Calculated properties

When a Ga atom (bonded to 5 O; 3.71 Å from the defect) at interstitial H (charge +1; as a hydroxyl; nearest metals Ga at 2.4 Å, Ga at 2.5 Å, Ga at 2.7 Å, Ga at 2.7 Å and In at 3.5 Å) in amorphous In-Ga oxide (In:Ga = 1:5) is calculated with r2SCAN meta-GGA (remark: not checked against measurements; a learned potential made the glass; includes a lasting rearrangement of the glass; without the cell's charged background, about 0.2 eV higher per unit of positive charge; with the core hole its sign may differ), the Ga 1s binding energy shift without final-state effects, relative to the Ga average in the defect-free film is -0.30 eV and the initial-state Ga 1s core-level binding energy shift relative to the same atom in the defect-free structure is -0.02 eV. When a Ga atom (bonded to 4 O; 3.32 Å from the defect) at an O vacancy (charge +2; the missing O was bonded to 3 Ga; nearest metals Ga at 1.7 Å, Ga at 2.0 Å, Ga at 2.8 Å, Ga at 3.3 Å and Ga at 3.3 Å) in Ga2O3 (amorphous) is calculated with r2SCAN meta-GGA (remark: not checked against measurements; a learned potential made the glass; includes a lasting rearrangement of the glass; without the cell's charged background, about 0.2 eV higher per unit of positive charge; with the core hole its sign may differ), the Ga 1s binding energy shift without final-state effects, relative to the Ga average in the defect-free film is -0.19 eV and the initial-state Ga 1s core-level binding energy shift relative to the same atom in the defect-free structure is 0.10 eV.